Computed values

Q: What does DFT-r2SCAN give for the sodium actinium fluoride NaAcF4 (space group No. 123)?
A: The conduction-band effective mass is 0.53 m_0.